DFT results

1. In2GeSe (I-42d): r2SCAN meta-GGA relative energy of the α-NaFeO2-type form 150 meV per atom
2. CuHgTe2 (I-42d), type: NaFeO2: r2SCAN meta-GGA relative energy of the α-NaFeO2-type form 120 meV per atom
3. tetragonal BiIn2Sb (I-42d): r2SCAN+rVV10 relative energy of the α-NaFeO2-type form 95 meV per atom
4. Al2GeTe (I-42d): r2SCAN+rVV10 relative energy of the α-NaFeO2-type form 215 meV per atom
5. CuInTe2 (I-42d): r2SCAN+rVV10 relative energy of the α-NaFeO2-type form 152 meV per atom